- ThMo6Se8 in R-3, #148: G0W0 with spin-orbit coupling theoretical energy band gap 0.94 eV
- Th3P4-type Th3Sb4: r²SCAN theoretical energy band gap 0.27 eV